Computed values

## HfBrCl (P2<sub>1</sub>/m, #11)
HSEsol results
volume: 25.1 Å3/atom

## EuCrO2 (P4/mmm)
HSE06 results
volume: 13.5 Å3/atom